DFT results

HSE gives Ge_{Ti} in hexagonal titanium diboride (1 in 8) an energy of substitution of 7.8 eV.
AM05 gives Si substituting for Al (site 1 of 2) in Al2TiO5 (Cmc21) (1 in 12) (remark: doubtful: it includes the strain energy of another functional's geometry) an energy of substitution of 2.0 eV.
r2SCAN+SOC gives Se_{S} in CHfSZr (P-3m1) (1 in 8) (remark: doubtful: it includes the strain energy of another functional's geometry) an energy of substitution of 0.8 eV.
GGA-PBEsol predicts that Pt_{Rh} in KRhTe2 (R-3m) (1 in 7) has an energy of substitution of 0.6 eV.